crystal, case, functional, result
an intermediate of the gas-phase ligand exchange Ga(C2H5)2F + Zn(C2H5)2 → Ga(C2H5)3 + Zn(C2H5)F, "singlet, with both the old and the new bonds", ωB97X-D3(BJ), Ga-F distance (bond that the reaction breaks) 1.94 Å; Ga-F Mayer bond order (bond that the reaction breaks) 0.46; Zn-C distance (bond that the reaction breaks) 2.14 Å; Zn-C Mayer bond order (bond that the reaction breaks) 0.56; Ga-C distance (bond that the reaction forms) 2.23 Å; Ga-C Mayer bond order (bond that the reaction forms) 0.45
post-reaction complex for the gas-phase ligand metathesis GaF₃ + In(CH₃)₃ → Ga(CH₃)F₂ + In(CH₃)₂F, singlet, ωB97X-D3(BJ), Ga-F distance (bond that the reaction breaks) 1.89 Å; Ga-F Mayer bond order (bond that the reaction breaks) 0.58; In-C distance (bond that the reaction breaks) 4.73 Å; In-C Mayer bond order (bond that the reaction breaks) 0.00; Ga-C distance (bond that the reaction forms) 1.94 Å; Ga-C Mayer bond order (bond that the reaction forms) 1.11